According to optB86b-vdW, the (100) surface plane of AlSnS2 (I4/mcm) (15.6-Å-thick slab) (remark: doubtful: it includes the strain energy of another functional's geometry) has a surface energy of 0.28 J/m². According to r²SCAN, the point defect H_O (next to 1 Ti) in layered perovskite strontium orthotitanate (1 out of 20) has a length of lattice vector a of 3.904 angstrom, a c of 12.59 angstrom, a mean distance between the dopant and the closest atom of 2.305 angstrom and a ΔV_atom/V_atom of 0.792 %. According to HSE06, the (11-20) surface plane of SrCaNI (R-3m) (9.6-Å-thick slab) has an E_vac − E_VBM of 3.82 eV. According to r²SCAN, the neutral point defect P_As (site 2 of 2) in In3PAsSb (Pm) (24-atom supercell) has an average outward relaxation of the first-neighbor shell around the defect of -0.054 angstrom and a largest host-atom relaxation distance of 0.067 angstrom. At the PBEsol level, a (110)-oriented slab of Y2ZnIn (thickness ≈ 10 Å) shows a density of electronic states g(E) within roughly 0.2 eV on either side of the Fermi level of 0.997 states/eV per atom. At the HSEsol level, the (100) surface plane of Y2Au2Pb (P4_2/mnm) (15.9-Å-thick slab) (remark: doubtful: it includes the strain energy of another functional's geometry) shows a surface energy of 1.33 J/m². According to LDA, the (11-20) surface plane of In5N3P2 (R3m) (5.6-Å-thick slab) has an E_vac − E_CBM of 4.86 eV. At the SOGGA level, Si substituting for Ga (10-fold site) in Mg6Ga5N (R-3c) (1 in 10) shows a density of electronic states g(E) within roughly 0.4 eV on either side of the Fermi level of 0.295 states/eV per atom. According to MN12-SX, the point defect Zn_Mg (site 2 of 3) in Mg3Cd3Se2Te4 (P3m1) (1 out of 9) has a computed widest gap in the density of states around E_F of 1.757 eV and a computed E_gap (HOMO-LUMO) of 1.757 eV. According to PET-MAD-S 1.6 (machine-learned potential), TiOsRuSi (F-43m) has a shear modulus (VRH average) of 129.2 GPa, a Young's modulus (Voigt–Reuss–Hill average) of 327.1 GPa, a C11 of 450.1 GPa, a C12 of 125.0 GPa, a C44 of 110.7 GPa and a Poisson's ratio (Hill) of 0.266. At the LDA level, TiNbAlC (P-3m1) shows a density of electronic states g(E) within roughly 0.4 eV on either side of the Fermi level of 0.355 states/eV per atom. According to r²SCAN, the (001) surface plane of LiRuO3 (P2_1/m) (7.1-Å-thick slab) has a mean distance to the closest neighbouring atom of 1.863 angstrom, a film thickness (nucleus to nucleus) of 6.555 angstrom and a minimum distance between any two atoms of 1.793 angstrom. At the r²SCAN level, Ta2Co3Ni3Al4 (I4/mmm) shows an E_f of -0.45 eV/atom. At the r²SCAN+rVV10 level, the (10-10) surface of Zr6CO2 (P-31m) (14.6 Å film) (remark: doubtful: it includes the strain energy of another functional's geometry) shows a surface energy of 1.89 J/m². At the r²SCAN level, the neutral point defect V_Pt in SrScPt2In (I-4m2) (25-atom supercell) shows an average outward relaxation of the first-neighbor shell around the defect of 0.045 angstrom and a largest host-atom relaxation distance of 0.141 angstrom. At the r²SCAN+D3(BJ) level, a two-dimensional structure of InGaS2Se (Cmc2_1) (2L) shows a computed bandgap of 2.20 eV.